Computed values

- trigonal TaHfS₂Te₂ [P3m1], Br-on-Te substitution (Br_Te) (next to 3 Ta), doped with 25% bromine: r2SCAN+D3(BJ) electronic DOS in a window of about ±0.4 eV centered on the Fermi energy 0.436 states/eV per atom
- orthorhombic LaGe₅ [Immm], Sn-on-Ge substitution (Sn_Ge) (10-fold site), 1/20 substitution: GGA-PBEsol electronic DOS in a window of about ±0.4 eV centered on the Fermi energy 0.419 states/eV per atom
- cubic GaSr₃O [Pm-3m], neutral missing Ga atom (V_Ga), supercell of 40 atoms: HSE06 electronic DOS in a window of about ±0.4 eV centered on the Fermi energy 0.456 states/eV per atom
- tetragonal Sn₂Mg₂Sr [P4/nmm], neutral antisite Sn on the Mg sublattice (Sn_Mg) (5-fold site), supercell of 30 atoms: HISS electronic DOS in a window of about ±0.4 eV centered on the Fermi energy 0.176 states/eV per atom
- MgSc3N [P1], neutral Sc vacancy (site 3 of 6), 30-atom cell: GGA-PBEsol electronic DOS in a window of about ±0.4 eV centered on the Fermi energy 0.983 states/eV per atom
- rhombohedral NbHf₅N₆ [R32], Sn-on-Hf substitution (Sn_Hf) (site 2 of 2), doped with 10% tin: r²SCAN electronic DOS in a window of about ±0.4 eV centered on the Fermi energy 0.283 states/eV per atom
- tetragonal BiIn [P4/nmm], P-on-In substitution (P_In), 1/16 substitution: LDA electronic DOS in a window of about ±0.4 eV centered on the Fermi energy 0.383 states/eV per atom
- AlB2-type CrB₂, Zr-on-Cr substitution (Zr_Cr), 1/8 substitution: HSE06 electronic DOS in a window of about ±0.4 eV centered on the Fermi energy 0.168 states/eV per atom, spin polarisation in the vicinity of the Fermi level 18.12 %, total spin magnetic moment of the cell 16.15 Bohr magnetons, largest single-site spin moment (m_max) 2.520 Bohr magnetons